First-principles data

Sr3Cu9Al2 (C2/m), Zn replacing Cu (Zn_Cu) (4-fold site), substituted fraction x = 1/18 by r2SCAN+rVV10 -> energy of substitution -0.29 eV
Zr2FePtAs2 (I-42d) by r²SCAN -> E_form -0.88 eV/atom
K8Na3Tl13 (R-3m), neutral K self-interstitial (K_i), vs. pure elements, 24 atoms/cell by GGA-PBEsol -> formation energy 0.80 eV
CsInBr3 (R-3) by GGA-PBEsol (remark: without LO-TO splitting) -> highest optical phonon frequency at Γ 156 cm-1
Au3Cu (R-3m), (10-10) surface, 8.2 Å film by WC -> electronic DOS in a window of about ±0.2 eV centered on the Fermi energy 0.293 states/eV per atom
Hf5Zn (P4/mmm) by GGA-PBEsol (remark: without LO-TO splitting) -> highest optical phonon frequency at Γ 172 cm-1
Hf6Sn2Ge(10-10) slab (P-62m), 6.5 Å slab by HSE06 -> electronic DOS in a window of about ±0.2 eV centered on the Fermi energy 0.817 states/eV per atom
Mg4NiCu2 (R-3m), Au replacing Ni (Au_Ni), substituted fraction x = 1/4 by r²SCAN -> electronic DOS in a window of about ±0.4 eV centered on the Fermi energy 0.344 states/eV per atom
La2Ta4Si3GeC2 (I4mm) by GGA-PBEsol -> electronic DOS in a window of about ±0.4 eV centered on the Fermi energy 0.529 states/eV per atom, formation energy referenced to the P4/mmm phases of LaTa2Si2C and LaTa2Ge2C -0.648 meV per atom
ZrV2O7 (Pa-3), W substituting for Zr, 1 in 4 by PBEsol+U -> calculated HOMO-LUMO gap 0.000 eV
Sc2TiRh5B2 (P4/mbm), Ta replacing Sc (Ta_Sc), substituted fraction x = 1/8 by GGA-PBEsol -> electronic DOS in a window of about ±0.4 eV centered on the Fermi energy 0.391 states/eV per atom
MgGaAlO4 (Cm), Pb replacing Al (Pb_Al) (6-fold site), substituted fraction x = 1/8 by PET-OMat-S (machine-learned potential) -> energy of substitution 6.91 eV
Mo4AlS8(0 0 1) slab (I-4m2), 14.5 Å slab by LDA (remark: doubtful: it includes the strain energy of another functional's geometry) -> surface energy γ 0.69 J/m^2
CdZnS2(1 1 0) slab (I-42d), 4.0 Å slab by GGA-PBEsol -> conduction band minimum below the vacuum level 3.69 eV
ScInN2 (P-4m2), C replacing N (C_N), substituted fraction x = 1/16 by r²SCAN -> total spin moment per cell 1 μB
Mg6InBi5(0 1 0) slab (P-1), 6.5 Å slab by HSE06 -> electronic DOS in a window of about ±0.2 eV centered on the Fermi energy 0.228 states/eV per atom
CdZn4S2Te3(11-20) slab (R3m), 8.3 Å slab by HISS+SOC -> calculated lowest direct bandgap 2.779 eV
Sc4Pt2CuZn, (11-20)-cut slab, thickness ≈ 9 Å, indexed as {110} in the underlying cubic cell, Fe substituted for the outermost Cu by r²SCAN -> electronic DOS in a window of about ±0.2 eV centered on the Fermi energy 0.801 states/eV per atom
CaCuAs(1 1 0) slab (I4_1md), 4.3 Å slab by HSE06 -> ionization energy 4.24 eV
BaSnS3 (C2/m) by WC -> harmonic mean of the directional hole effective masses 1.145 mₑ, Γ-point frequency of the computational cell's topmost phonon branch 368.8 cm-1
MgAgLa4HgSn (Pmmm) by LDA -> E_form -0.42 eV/atom
Y2Ge3N4O3, (100)-cut slab, film thickness ~8 Å, plane indexed on the ordered lattice, As replacing the outermost N atoms by GGA-PBEsol -> average nearest-neighbor distance ⟨dNN⟩ 1.946 angstrom, thickness d from the bottommost to the topmost atom 8.283 angstrom, first-neighbor distance from a substitutional site to the film's host atoms 2.548 angstrom
mercury chromite (HgCr2O4) (Fd-3m), In replacing Hg (In_Hg), substituted fraction x = 1/4 by GGA-PBEsol (remark: doubtful: the moment doesn't fit the electron count, so bands are partly filled on this k-mesh) -> electronic DOS in a window of about ±0.4 eV centered on the Fermi energy 0.191 states/eV per atom, spin polarisation in the vicinity of the Fermi level 23.16 %, total spin moment per cell 23.94 μB, max. atomic spin moment ms 2.854 μB
Hf3Zr3Ti2N8 (Cm), neutral N-site vacancy (V_N) (next to 4 Hf, 1 Ti and 1 Zr), vs. pure elements, 48 atoms/cell by r²SCAN (remark: doubtful) -> formation energy 3.63 eV